## Na4BiIn3S8 [R-3m]
r2SCAN meta-GGA results
root-mean-square displacement of sulfur along the c axis at 298 K: 0.098 Å
r.m.s. amplitude of thermal vibration of S transverse to the c-axis at T = 298 K: 0.097 Å

## AgCoPdO4 [Imma, No. 74]
r2SCAN+U results
u_rms(Pd) along a at 298 K: 0.062 Å
Pd rms displacement from equilibrium along b, ⟨u_b²⟩^(1/2), at 298 K: 0.057 Å
root-mean-square displacement of palladium along the c axis at 298 K: 0.059 Å
u_rms(O) along a at 298 K: 0.074 Å
O rms displacement from equilibrium along b, ⟨u_b²⟩^(1/2), at 298 K: 0.073 Å
root-mean-square displacement of oxygen along the c axis at 298 K: 0.074 Å

## Ba2ZrSe2S2 [I4/mmm]
r2SCAN+rVV10 results
root-mean-square displacement of barium along the c axis at 298 K: 0.098 Å
r.m.s. amplitude of thermal vibration of Ba transverse to the c-axis at T = 298 K: 0.121 Å
root-mean-square displacement of zirconium along the c axis at 298 K: 0.106 Å
r.m.s. amplitude of thermal vibration of Zr transverse to the c-axis at T = 298 K: 0.076 Å
root-mean-square displacement of selenium along the c axis at 298 K: 0.085 Å
r.m.s. amplitude of thermal vibration of Se transverse to the c-axis at T = 298 K: 0.134 Å

## MgNb2O6 [Pbcn]
r2SCAN meta-GGA results
u_rms(O) along a at 298 K: 0.077 Å
O rms displacement from equilibrium along b, ⟨u_b²⟩^(1/2), at 298 K: 0.077 Å
root-mean-square displacement of oxygen along the c axis at 298 K: 0.074 Å

## perovskite HoVO3
r2SCAN+U results
u_rms(Ho) along a at 298 K: 0.059 Å
Ho rms displacement from equilibrium along b, ⟨u_b²⟩^(1/2), at 298 K: 0.069 Å
root-mean-square displacement of holmium along the c axis at 298 K: 0.067 Å
u_rms(V) along a at 298 K: 0.055 Å
V rms displacement from equilibrium along b, ⟨u_b²⟩^(1/2), at 298 K: 0.056 Å
root-mean-square displacement of vanadium along the c axis at 298 K: 0.057 Å

## CoCO3 (cobaltous carbonate) [Pnma, No. 62]
r2SCAN+U results
u_rms(O) along a at 298 K: 0.097 Å
O rms displacement from equilibrium along b, ⟨u_b²⟩^(1/2), at 298 K: 0.081 Å
root-mean-square displacement of oxygen along the c axis at 298 K: 0.086 Å

## TaVO4 [P2/c]
r2SCAN+U results
u_rms(O) along a at 298 K: 0.072 Å
O rms displacement from equilibrium along b, ⟨u_b²⟩^(1/2), at 298 K: 0.071 Å
root-mean-square displacement of oxygen along the c axis at 298 K: 0.069 Å

## KFeS2 (potassium iron disulfide) [C2/c, No. 15]
r2SCAN meta-GGA results
u_rms(K) along a at 298 K: 0.177 Å
K rms displacement from equilibrium along b, ⟨u_b²⟩^(1/2), at 298 K: 0.169 Å
root-mean-square displacement of potassium along the c axis at 298 K: 0.175 Å
u_rms(Fe) along a at 298 K: 0.124 Å
Fe rms displacement from equilibrium along b, ⟨u_b²⟩^(1/2), at 298 K: 0.133 Å
root-mean-square displacement of iron along the c axis at 298 K: 0.099 Å

## MgHgCd2S4 [I-42m, No. 121]
r2SCAN+rVV10 results
root-mean-square displacement of magnesium along the c axis at 298 K: 0.121 Å
r.m.s. amplitude of thermal vibration of Mg transverse to the c-axis at T = 298 K: 0.124 Å
root-mean-square displacement of mercury along the c axis at 298 K: 0.163 Å
r.m.s. amplitude of thermal vibration of Hg transverse to the c-axis at T = 298 K: 0.161 Å
root-mean-square displacement of cadmium along the c axis at 298 K: 0.135 Å
r.m.s. amplitude of thermal vibration of Cd transverse to the c-axis at T = 298 K: 0.136 Å

## Mg2Si [Pnma]
r2SCAN meta-GGA results
u_rms(Mg) along a at 298 K: 0.115 Å
Mg rms displacement from equilibrium along b, ⟨u_b²⟩^(1/2), at 298 K: 0.122 Å
root-mean-square displacement of magnesium along the c axis at 298 K: 0.107 Å
u_rms(Si) along a at 298 K: 0.101 Å
Si rms displacement from equilibrium along b, ⟨u_b²⟩^(1/2), at 298 K: 0.106 Å
root-mean-square displacement of silicon along the c axis at 298 K: 0.092 Å

## La6Al2GeS14 [P3, No. 143]
r2SCAN meta-GGA results
root-mean-square displacement of lanthanum along the c axis at 298 K: 0.101 Å
r.m.s. amplitude of thermal vibration of La transverse to the c-axis at T = 298 K: 0.087 Å
root-mean-square displacement of aluminum along the c axis at 298 K: 0.100 Å
r.m.s. amplitude of thermal vibration of Al transverse to the c-axis at T = 298 K: 0.092 Å
root-mean-square displacement of germanium along the c axis at 298 K: 0.079 Å
r.m.s. amplitude of thermal vibration of Ge transverse to the c-axis at T = 298 K: 0.092 Å

## Mg2Ga2Se4S [P-3m1, No. 164]
r2SCAN+rVV10 results
root-mean-square displacement of magnesium along the c axis at 298 K: 0.117 Å
r.m.s. amplitude of thermal vibration of Mg transverse to the c-axis at T = 298 K: 0.118 Å
root-mean-square displacement of gallium along the c axis at 298 K: 0.109 Å
r.m.s. amplitude of thermal vibration of Ga transverse to the c-axis at T = 298 K: 0.103 Å
root-mean-square displacement of selenium along the c axis at 298 K: 0.105 Å
r.m.s. amplitude of thermal vibration of Se transverse to the c-axis at T = 298 K: 0.105 Å

## CaY2Si2S8 [Cc, No. 9]
r2SCAN meta-GGA results
u_rms(Si) along a at 298 K: 0.110 Å
Si rms displacement from equilibrium along b, ⟨u_b²⟩^(1/2), at 298 K: 0.107 Å
root-mean-square displacement of silicon along the c axis at 298 K: 0.108 Å
u_rms(S) along a at 298 K: 0.121 Å
S rms displacement from equilibrium along b, ⟨u_b²⟩^(1/2), at 298 K: 0.120 Å
root-mean-square displacement of sulfur along the c axis at 298 K: 0.122 Å

## Mg2Mn(PO4)2 [P21/c]
r2SCAN+U results
u_rms(Mg) along a at 298 K: 0.083 Å
Mg rms displacement from equilibrium along b, ⟨u_b²⟩^(1/2), at 298 K: 0.077 Å
root-mean-square displacement of magnesium along the c axis at 298 K: 0.085 Å
u_rms(Mn) along a at 298 K: 0.091 Å
Mn rms displacement from equilibrium along b, ⟨u_b²⟩^(1/2), at 298 K: 0.076 Å
root-mean-square displacement of manganese along the c axis at 298 K: 0.082 Å

## Zn2GeTe4 [I-42m, No. 121]
r2SCAN+rVV10 results
root-mean-square displacement of zinc along the c axis at 298 K: 0.126 Å
r.m.s. amplitude of thermal vibration of Zn transverse to the c-axis at T = 298 K: 0.125 Å
root-mean-square displacement of germanium along the c axis at 298 K: 0.099 Å
r.m.s. amplitude of thermal vibration of Ge transverse to the c-axis at T = 298 K: 0.118 Å
root-mean-square displacement of tellurium along the c axis at 298 K: 0.114 Å
r.m.s. amplitude of thermal vibration of Te transverse to the c-axis at T = 298 K: 0.113 Å

## Li2BeH4 (lithium tetrahydridoberyllate) [P21/c, No. 14]
r2SCAN meta-GGA results
u_rms(Li) along a at 298 K: 0.179 Å
Li rms displacement from equilibrium along b, ⟨u_b²⟩^(1/2), at 298 K: 0.164 Å
root-mean-square displacement of lithium along the c axis at 298 K: 0.167 Å
u_rms(Be) along a at 298 K: 0.119 Å
Be rms displacement from equilibrium along b, ⟨u_b²⟩^(1/2), at 298 K: 0.115 Å
root-mean-square displacement of beryllium along the c axis at 298 K: 0.120 Å